First-principles data

A film with its surfaces parallel to the (100) planes of SrCa2Zn2 (ca. 9 Å thick, in the ordered crystal's own setting, outermost Ca sites occupied by Mg) was studied in hybrid DFT (HSE06), where its computed bandgap energy equals 0.00 eV. A (0001)-oriented surface of hexagonal RhZn2Ga (space group P63/mmc) (11.9-Å-thick slab) was studied in HSE12s, where its computed bandgap energy equals 0.00 eV.